Simulation summary

Within r2SCAN+rVV10, the reaction I(g) → I(surface) on bare ZrN(100) following iodine adsorption, 7.2 × 10¹⁴ cm⁻² I added (0.84 nm² supercell) (remark: not checked against measurements) is found to have a coverage-averaged reaction energy, 0 → this coverage of -3.13 eV. The reaction O(surface) + 2 HCl(g) → 2 Cl(surface) + H2O(g) on initially bare α-Al2O3(1-102), after replacing 4.1 O per nm² by 2 Cl each (1.22 nm² cell) was studied in RPBE//r2SCAN+rVV10 (remark: not checked against measurements; a rebuilt layer, which a real surface needn't reach), where its coverage-averaged reaction energy, 0 → this coverage equals -0.80 eV and its mean differential reaction energy over the coverage step from 1.6 per nm² to this coverage equals -0.61 eV. Within RPBE//r2SCAN+rVV10, the reaction O(g) → O(surface) on O-adsorbed Pd(111) (θ = 22.9 O/nm², initially adsorbate-free surface) (0.79 nm² supercell) (remark: r2SCAN+rVV10 missed its lab check; a rebuilt layer, which a real surface needn't reach; its electronic state is in doubt; r2SCAN+rVV10's magnetism here may be an artefact) is found to have a coverage-averaged reaction energy, 0 → this coverage of -3.21 eV. The reaction HBr(g) → HBr(surface, split or whole) on initially bare bixbyite Y2O3(111), after adsorbing 3.1 HBr per nm² (1.94 nm² cell) was studied in RPBE//r2SCAN+rVV10 (remark: not checked against measurements; a rebuilt layer, which a real surface needn't reach), where its coverage-averaged reaction energy, 0 → this coverage equals -2.03 eV and its mean differential reaction energy over the coverage step from 1.5 per nm² to this coverage equals -1.38 eV. Within r2SCAN+rVV10, the reaction 1/2 F2(g) → F(surface) on initially bare Nb(110), after adsorbing 19.6 F per nm² (0.92 nm² cell) (remark: this method missed its lab check; a rebuilt layer, which a real surface needn't reach) is found to have a coverage-averaged reaction energy, 0 → this coverage of -4.66 eV and a mean differential reaction energy over the coverage step from 13.0 per nm² to this coverage of -3.70 eV. Within RPA@PBEsol//r2SCAN+rVV10, the reaction HCl(g) → HCl(surface, split or whole) on Cu<sub>2</sub>O(111) slab with 2.4 HCl per nm² adsorbed on its originally bare surface (1.24 nm² supercell) (remark: not checked against measurements; a rebuilt layer, which a real surface needn't reach) is found to have a coverage-averaged reaction energy, 0 → this coverage of -2.04 eV. Within RPBE//r2SCAN+rVV10, the reaction F(g) → F(surface) on F-adsorbed Ag(100) (θ = 12.0 F/nm², initially adsorbate-free surface) (1.33 nm² supercell) (remark: r2SCAN+rVV10 missed its lab check; a rebuilt layer, which a real surface needn't reach) is found to have a coverage-averaged reaction energy, 0 → this coverage of -3.02 eV. The reaction 1/2 Cl2(g) → Cl(surface) on Cl-adsorbed Ru(10-10) (θ = 4.4 Cl/nm², initially adsorbate-free surface) (0.92 nm² supercell) was studied in rev-vdW-DF2//r2SCAN+rVV10 (remark: r2SCAN+rVV10 missed its lab check; its electronic state is in doubt; r2SCAN+rVV10's magnetism here may be an artefact), where its coverage-averaged reaction energy, 0 → this coverage equals -2.64 eV and its mean differential reaction energy over the coverage step from 2.2 per nm² to this coverage equals -2.66 eV. The reaction H(surface) + HF(g) → F(surface) + H2(g) on diamond(100)-(2×1), with one H on each dimer atom, after replacing 4.0 H per nm² by F (1.01 nm² supercell) was studied in HSE06//r2SCAN+rVV10 (remark: r2SCAN+rVV10 missed its lab check on metals), where its coverage-averaged reaction energy, 0 → this coverage equals 0.86 eV and its mean differential reaction energy over the coverage step from 1.0 per nm² to this coverage equals 0.86 eV. Within r2SCAN+rVV10, the reaction HF(g) → F(surface) + 1/2 H2(g) on 4H-SiC(11-20), clean before adsorbing 29.8 F nm⁻² (1.07 nm² supercell) (remark: this method missed its lab check on metals; a rebuilt layer, which a real surface needn't reach) is found to have a coverage-averaged reaction energy, 0 → this coverage of -1.24 eV. Within r2SCAN+rVV10, the reaction HF(g) → HF(surface, split or whole) on AlN(0001) with three F for every four top Al atoms, after adsorption of 6.0 HF per nm² (1.00 nm² supercell) (remark: not checked against measurements; a rebuilt layer, which a real surface needn't reach; the polar slab has an unscreened field) is found to have a coverage-averaged reaction energy, 0 → this coverage of -2.24 eV and a mean differential reaction energy over the coverage step from 4.0 per nm² to this coverage of -2.07 eV. The reaction OH(surface) + HF(g) → F(surface) + H2O(g) on SrO-terminated tetragonal SrTiO<sub>3</sub>(001), hydroxylated and reconstructed, with bridging OH (two Sr each) and lattice OH, and F in place of 6.6 OH per nm² (1.21 nm² supercell) was studied in HSE06//r2SCAN+rVV10 (remark: not checked against measurements), where its coverage-averaged reaction energy, 0 → this coverage equals -0.65 eV and its mean differential reaction energy over the coverage step from 5.0 per nm² to this coverage equals -0.50 eV. The reaction 1/2 Cl2(g) → Cl(surface) on initially bare Co(0001), after adsorbing 1.6 Cl per nm² (0.63 nm² cell) was studied in r2SCAN+rVV10 (remark: this method missed its lab check), where its coverage-averaged reaction energy, 0 → this coverage equals -2.69 eV. The reaction 1/2 O2(g) → O(surface) on initially bare GaAs(110), after adsorbing 26.6 O per nm² (1.35 nm² cell) was studied in RPBE//r2SCAN+rVV10 (remark: r2SCAN+rVV10 missed its lab check on metals; a rebuilt layer, which a real surface needn't reach), where its coverage-averaged reaction energy, 0 → this coverage equals -1.96 eV and its mean differential reaction energy over the coverage step from 17.7 per nm² to this coverage equals -1.92 eV. Within rev-vdW-DF2//r2SCAN+rVV10, the reaction 1/2 H2(g) → H(surface) on initially bare Au(100), after adsorbing 11.9 H per nm² (1.34 nm² cell) (remark: r2SCAN+rVV10 missed its lab check) is found to have a coverage-averaged reaction energy, 0 → this coverage of 0.14 eV and a mean differential reaction energy over the coverage step from 8.9 per nm² to this coverage of 0.23 eV. Within HSE06//r2SCAN+rVV10, the reaction N(surface) + 3 HBr(g) → 3 Br(surface) + NH3(g) on initially bare GaN(10-10), after replacing 2.0 N per nm² by 3 Br each (0.99 nm² cell) (remark: not checked against measurements) is found to have a coverage-averaged reaction energy, 0 → this coverage of -3.95 eV and a mean differential reaction energy over the coverage step from 1.0 per nm² to this coverage of -3.64 eV. The reaction N(g) → N(surface) on N-adsorbed Ir(100) (θ = 10.2 N/nm², initially adsorbate-free surface) (1.18 nm² supercell) was studied in RPBE//r2SCAN+rVV10 (remark: r2SCAN+rVV10 missed its lab check; a rebuilt layer, which a real surface needn't reach), where its coverage-averaged reaction energy, 0 → this coverage equals -4.52 eV. Within r2SCAN+rVV10, the reaction HF(g) → HF(surface, split or whole) on fluorinated MgO(111) holding 13.1 bridging F and 4.4 adsorbed HF, both per nm² (0.92 nm² supercell) (remark: not checked against measurements; a rebuilt layer, which a real surface needn't reach) is found to have a coverage-averaged reaction energy, 0 → this coverage of -1.03 eV and a mean differential reaction energy over the coverage step from 2.2 per nm² to this coverage of -1.77 eV. The reaction O(surface) + 2 HCl(g) → 2 Cl(surface) + H2O(g) on initially bare monoclinic WO3(001), after replacing 1.8 O per nm² by 2 Cl each (1.08 nm² cell) was studied in RPBE//r2SCAN+rVV10 (remark: not checked against measurements), where its coverage-averaged reaction energy, 0 → this coverage equals 0.38 eV and its mean differential reaction energy over the coverage step from 0.9 per nm² to this coverage equals 0.18 eV. Within r2SCAN+rVV10, the reaction 1/2 N2(g) → N(surface) on N-adsorbed Al(100) (θ = 6.3 N/nm², initially adsorbate-free surface) (1.27 nm² supercell) (remark: this method missed its lab check; a rebuilt layer, which a real surface needn't reach) is found to have a coverage-averaged reaction energy, 0 → this coverage of -1.97 eV and a mean differential reaction energy over the coverage step from 3.1 per nm² to this coverage of -2.22 eV. The reaction 1/2 H2(g) → H(surface) on H-adsorbed Mo(100) (θ = 20.2 H/nm², initially adsorbate-free surface) (0.79 nm² supercell) was studied in RPBE//r2SCAN+rVV10 (remark: r2SCAN+rVV10 missed its lab check; r2SCAN+rVV10's magnetism here may be an artefact), where its coverage-averaged reaction energy, 0 → this coverage equals -0.47 eV and its mean differential reaction energy over the coverage step from 15.2 per nm² to this coverage equals -0.45 eV. Within rev-vdW-DF2//r2SCAN+rVV10, the reaction 1/2 H2(g) → H(surface) on initially bare β-Si<sub>3</sub>N<sub>4</sub>(10-10) surface at an adsorbed H coverage of 6.0 nm⁻² (1.32 nm² supercell) (remark: not checked against measurements; a rebuilt layer, which a real surface needn't reach) is found to have a coverage-averaged reaction energy, 0 → this coverage of -1.53 eV and a mean differential reaction energy over the coverage step from 4.5 per nm² to this coverage of -1.38 eV. The reaction S(g) → S(surface) on initially bare Cu(100), after adsorbing 3.9 S per nm² (1.01 nm² cell) was studied in RPBE//r2SCAN+rVV10 (remark: r2SCAN+rVV10 missed its lab check), where its coverage-averaged reaction energy, 0 → this coverage equals -4.38 eV. Within HSE06//r2SCAN+rVV10, the reaction O(surface) + 2 HF(g) → 2 F(surface) + H2O(g) on reconstructed fluorinated wurtzite ZnO(10-10) surface bearing F, after replacement of 2.2 O atoms per nm² with 2 F each (1.34 nm² supercell) (remark: not checked against measurements; a rebuilt layer, which a real surface needn't reach) is found to have a coverage-averaged reaction energy, 0 → this coverage of -0.53 eV.